Within GGA-PBEsol, KNiRhCl6 (P-31c, no. 163) is found to have a net magnetization of 0.22 Bohr magnetons per atom.
Ni3Zn (I4/mmm) was studied in GGA-PBEsol, where its net magnetization equals 0.26 Bohr magnetons per atom.